Calculated properties

## a single Ir adatom on Cu(110) under 3% of biaxial tension
DFT (PBEsol) results
remark: the same calculation in r2SCAN+rVV10 missed its lab check on metal adatoms; the adatom is metastable, as it's lower once it enters or rearranges the surface
adsorption energy from the free atom (negative if bound): -6.305 eV